Compound	System	Theory	Remark	Result
a free-standing (111) film of 5 cation layers cut from polar orthorhombic (Pca21) HfO2	polar axis c, at +1.5% biaxial strain, bare	r2SCAN on r2SCAN+rVV10 geometries	not checked against measurements; includes the effect of the field from its faces' net charge	slab excess energy over the equally strained bulk, divided by the combined area of both faces 1.538 J m⁻²; total energy minus that of the strain-free bulk P21/c structure 518.2 meV per cation
a free-standing (110) film of 6 cation layers cut from tetragonal (P42/nmc) Hf0.5Zr0.5O2	indexed on a 3.6 × 3.6 × 5.2 Å cell, Hf and Zr in alternate planes, with 1 × (O replaced by 2 Cl) on each face per 26 Å² cell	HSE06 on r2SCAN+rVV10 geometries	not checked against measurements; the film left that phase as it relaxed, and what it became depends on the search	area-normalized excess energy ΔE/2A (average of both faces, relative to the crystal and free HCl and H2O at 0 K) 0.859 J m⁻²; total energy referenced to the monoclinic (P21/c) bulk crystal and isolated HCl and H2O at T = 0 K 359.1 meV per cation; E(products) − E(reactants) per O replaced by 2 Cl when the clean slab reacts with HCl and liberates H2O -1.559 eV; absolute electrostatic potential energy difference between the vacuum regions on either side of the slab 0.00 eV
nonpolar o-phase (Pbcn) ZrO2 (101) film with 5 layers of metal ions and vacuum on both sides	indices defined for lattice constants 5.0, 5.6, 5.2 Å, nothing adsorbed	r2SCAN+rVV10	not checked against measurements; the Pbcn crystal isn't quite a minimum; the film left that phase as it relaxed, and what it became depends on the search	surface excess energy per unit area relative to the parent crystal, averaged over both sides 1.686 J m⁻²; E − E(bulk monoclinic P21/c) 996.1 meV per cation; absolute electrostatic potential energy difference between the vacuum regions on either side of the slab 0.94 eV